First-principles data

crystal; system; functional; remark; nuclear quadrupole interaction constant C_Q(¹¹⁵In) [MHz]; EFG tensor asymmetry
amorphous InGaZnO4 of low density (5.53 g/cm³); "In atom (bonded to 5 O; 3.81 Å from the defect) at interstitial H (charge -1; as H on metal; nearest metals In at 1.9 Å, In at 2.0 Å, In at 3.6 Å, In at 3.7 Å and In at 3.7 Å)"; DFT (r2SCAN); "such values missed their lab check, which had only other elements; a learned potential made the glass; usually not the lowest form at this charge"; 148; 0.24